r²SCAN + SOC run on CrMnAs (P4/nmm) finished: orbital moments (spins along a, Cr) = -0.010 μB, orbital moments (spins along a, Mn) = 0.015 μB, orbital moments (spins along c, Cr) = -0.006 μB, orbital moments (spins along c, Mn) = 0.015 μB
r²SCAN + SOC run on CrFe2Zn (Cmmm) finished: orbital moments (spins along c, Fe) = 0.050 μB, orbital moments (spins along c, Zn) = -0.001 μB, orbital moments (spins along b, Fe) = 0.057 μB, orbital moments (spins along b, Zn) = -0.002 μB
r²SCAN + SOC run on Cr1 Ni4 (No. 87) finished: orbital moments (spins along c, Cr) = 0.006 μB, orbital moments (spins along c, Ni) = 0.002 μB, orbital moments (spins along a, Cr) = 0.011 μB, orbital moments (spins along a, Ni) = -0.008 μB
r²SCAN + SOC run on Co1 Pt6 V2 (No. 69) finished: orbital moments (spins along a, Co) = -0.006 μB, orbital moments (spins along c, Co) = -0.001 μB